Simulation summary

Compound & Symmetry & Method & Remark & Enthalpy of mixing ΔH_mix from the P-6m2 end members Mo3WN4 and Ta3WN4 [meV atom⁻¹] \\
\hline
TaMo2WN4 & Amm2 & LDA & doubtful: it includes the strain energy of another functional's geometry & -4.969 \\